DFT results

| formula | symmetry | system | functional | remark | electron affinity [eV] |
|---|---|---|---|---|---|
| tetragonal AgCd2AlS4(110) surface | I-42m | outermost layer AgAlS2, subsurface S, from the bulk band edges | DFT-r2SCAN | - | 4.4 |
| perovskite YGaO3 | Pnma | (001) surface, ending in O over 2 O and Y, from the bulk band edges | DFT-r2SCAN | - | 1.4 |
| MgB4O7 | Cmcm | (210) surface, ending in O (out of B3O6) over BO, B2O3 (out of B3O6), Mg, BO3 (out of B3O6), BO, B3O5 (out of B3O6) and Mg, from the bulk band edges | DFT-HSE06 | - | 0.5 |
| tetragonal MgSnSb2(001) surface | I-42d | outermost layer half a layer of Sb, subsurface MgSn, from the bulk band edges | DFT-HSE06 | - | 4.0 |
| cubic ordered Cd0.25Zn0.75Te(110) surface | P-43m | outermost layer Te, subsurface 2 Zn, from the bulk band edges | r2SCAN+rVV10 | - | 3.9 |
| triclinic Cu5O2(AsO4)2(110) surface | P-1 | outermost layer CuO, subsurface O, from the bulk band edges | DFT-r2SCAN | - | 5.5 |
| monoclinic ScWN3(001) surface | P21/m | outermost layer N, subsurface W, from the bulk band edges | DFT-r2SCAN | - | 4.4 |
| trigonal CsSb(PO4)2(10-11) surface | P-3 | outermost layer half a layer of Cs, subsurface O, from the bulk band edges | DFT-HSE06 | - | 3.3 |
| triclinic Tl3SbS4(1-10) surface | P-1 | outermost layer Tl, subsurface Tl and S, from the bulk band edges | r2SCAN+rVV10 | - | 3.5 |
| orthorhombic Tl2MnF5·H2O(110) surface | Cmcm | outermost layer half a layer of Tl, subsurface O, from the bulk band edges | DFT-HSE06 | - | 3.4 |
| tetragonal BaPdF4(112) surface | I4/mcm | outermost layer F, subsurface 2 F, from the bulk band edges | DFT-HSE06 | - | 3.3 |
| tetragonal BaNd2PtO5(001) surface | P4/mbm | outermost layer half a layer of O, subsurface Nd2O, from the bulk band edges | DFT-HSE06 | 4f levels left out | 2.3 |
| monoclinic Zn3Mn3O8(001) surface | C2/m | outermost layer Mn, subsurface Zn, from the bulk band edges | DFT-HSE06 | - | 1.3 |
| Ca2SiSe4 | Pnma | (100) surface, ending in Ca over 2 Se, from the bulk band edges | DFT-HSE06 | - | 3.5 |
| Mn2As2O7 | C2/m | (010) surface, ending in Mn over 2 O, from the bulk band edges | r2SCAN+U | - | 3.8 |
| monoclinic Li2SnSe3(11-1) surface | Cc | outermost layer half a layer of Se, subsurface Sn, from the bulk band edges | r2SCAN+rVV10 | - | 5.1 |
| rhombohedral SrZn(CO3)2(10-14) surface | R-3 | outermost layer O, subsurface O and C, from the bulk band edges | DFT-r2SCAN | - | 1.7 |
| trigonal SrZnNiF6(10-10) surface | P-31c | outermost layer 4 F, subsurface ZnNi, from the bulk band edges | r2SCAN+U | - | 2.4 |
| Y3TaO7 | C2221 | (110) surface, ending in O over 2 O, from the bulk band edges | DFT-HSE06 | - | 1.9 |
| C20H24N2O14Rb2 | P-1 | (1-11) surface, ending in H (out of HO2) over half a plane of H, HO, HO, 2 O (out of HO2) and H, from the bulk band edges | r2SCAN+rVV10 | - | 3.7 |
| BaP10 | Cmc21 | (011) surface, ending in 2 P over 2 P and Ba, from the bulk band edges | DFT-r2SCAN | - | 3.5 |
| orthorhombic Ca3InN3(010) surface | Cmcm | outermost layer In, subsurface Ca2N3, from the bulk band edges | DFT-HSE06 | - | 3.0 |
| tetragonal CuAl2AsSe2(116) surface | I-4m2 | outermost layer CuAl2AsSe2, subsurface CuAl2AsSe2, from the bulk band edges | DFT-HSE06 | - | 3.8 |
| orthorhombic Y2TiO5(001) surface | Pnma | outermost layer O, subsurface Y, from the bulk band edges | DFT-r2SCAN | - | 2.2 |